Simulation summary

HfS$_2$ (hafnium(IV) sulfide) (Fd-3m) by r²SCAN -> max. phonon frequency 336 cm-1, arithmetic mean of the phonon frequencies 210 cm-1, Θ$_D$ from the first moment of the phonon DOS 402 K, width of the widest forbidden frequency range between phonon bands 21 cm-1, zero-point energy (ZPE) 39.0 meV/atom, specific heat c$_v$ at 298 K 0.279 J g⁻¹ K⁻¹
ScBe$_5$ (P6/mmm) by r²SCAN -> max. phonon frequency 710 cm-1, arithmetic mean of the phonon frequencies 447 cm-1, Θ$_D$ from the first moment of the phonon DOS 857 K, width of the widest forbidden frequency range between phonon bands 0 cm-1, zero-point energy (ZPE) 83.1 meV/atom, specific heat c$_v$ at 298 K 1.13 J g⁻¹ K⁻¹
IrSbS$_4$ (C2/m) by r2SCAN+rVV10 -> max. phonon frequency 365 cm-1, arithmetic mean of the phonon frequencies 242 cm-1, Θ$_D$ from the first moment of the phonon DOS 464 K, width of the widest forbidden frequency range between phonon bands 19 cm-1, zero-point energy (ZPE) 45.0 meV/atom, specific heat c$_v$ at 298 K 0.298 J g⁻¹ K⁻¹
ZnCoAl4O8 (F-43m) by r2SCAN+U -> max. phonon frequency 814 cm-1, zone-center wavenumber ν$_{LO}$ of the highest longitudinal mode 811 cm-1, arithmetic mean of the phonon frequencies 452 cm-1, Θ$_D$ from the first moment of the phonon DOS 867 K, width of the widest forbidden frequency range between phonon bands 0 cm-1, zero-point energy (ZPE) 84.0 meV/atom